{"formula": "Mn substituting for Si at the (131) twin boundary in C54 TiSi₂", "case": "2.74 solute atoms per nm², with a the shortest axis and c the longest", "xc": "r2SCAN", "smallest distance between an manganese atom and any silicon atom [angstrom]": 2.53, "smallest distance between an manganese atom and any titanium atom [angstrom]": 2.78, "net Bader charge of the Mn solute atom [e]": 0.36, "change in grain boundary normal expansion with respect to the clean boundary [angstrom]": 0.09, "moment on the Mn solute atom [μB]": 3.28}